According to r2SCAN meta-GGA, a Cl-on-S substitution (ClS) (site 4 of 4) in In$_5$RbS$_8$ [C2/m, no. 12] (1 in every 16 substituted) has a substitution energy of 0.06 eV. According to DFT-LDA, a B-on-S substitution (BS) in a sheet of CoTeS (1 in every 12 substituted) (remark: doubtful: it includes the strain energy of another functional's geometry) has a substitution energy of 2.63 eV. According to r2SCAN meta-GGA, a Se-on-N substitution (SeN) (site 1 of 5) in Ga$_8$N$_5$P$_3$ [P3m1, no. 156] (1 in every 15 substituted) has a substitution energy of 0.68 eV. At the r2SCAN meta-GGA level, an Au-on-Zn substitution (AuZn) in ZnBa$_2$As$_2$ [C2/c, no. 15] (1 in every 6 substituted) (remark: doubtful: it includes the strain energy of another functional's geometry) shows a substitution energy of 1.07 eV. At the HSE06 hybrid DFT level, an As-on-Ge substitution (AsGe) (site 5 of 6) in ordered Sn$_{0.3125}$Ge$_{0.375}$Si$_{0.3125}$ [P1, no. 1] (1 in every 12 substituted) (remark: doubtful: it includes the strain energy of another functional's geometry) shows a substitution energy of 0.45 eV. According to TM, Pb substituting for In (site 2 of 3) in In3Ga4AlN8 [R3m] (1 in 9) (remark: doubtful: it includes the strain energy of another functional's geometry) has a substitution energy of 2.15 eV. At the r2SCAN+SOC level, a Se-on-Te substitution (SeTe) in LaBaTe$_2$ [R$\bar{3}$m, no. 166] (1 in every 14 substituted) shows a substitution energy of -0.56 eV. According to SevenNet-0 (machine-learned potential), a Fe-on-Cu substitution (FeCu) in Cu$_4$ScLa [Cmmm, no. 65] (1 in every 16 substituted) has a substitution energy of 0.75 eV.